compound	space group	method	remark	highest zone-center phonon frequency [cm-1]
SnNiPtSc	F4̄3m	PBEsol	without LO-TO splitting	228
In5GaAs2Sb4	C2	PET-MAD-S 1.6+D3(BJ) (machine-learned potential)	without LO-TO splitting	221
SnAu₃In	Pmmn	PET-OMat-S (machine-learned potential)	without LO-TO splitting	150
Ru3Pt2Ag	Cm	PBEsol	without LO-TO splitting	235